Calculations on the reaction O-Sn(NMe2)2(OH)* + H2O → O-Sn(NMe2)(OH)2* + HNMe2 (co-reactant's ligand exchange; following O-H* + Sn(NMe2)4 → O-Sn(NMe2)3* + HNMe2 and then O-Sn(NMe2)3* + H2O → O-Sn(NMe2)2(OH)* + HNMe2; the grafted Sn is bonded to one O of the surface) on α-cristobalite SiO2(101) with a single-silanol density of 4.9 nm⁻² (cell area 1.63 nm²) with rev-vdW-DF2//r²SCAN+rVV10 (remark: not checked against measurements) yield a reactant adsorption energy (negative if bound) of -0.79 eV, an overall reaction energy ΔE (isolated reactants → isolated products) of -0.15 eV, a reaction energy from isolated reactants to adsorbed products (before desorption) of -1.27 eV and a desorption energy of the gas-phase product of 1.12 eV.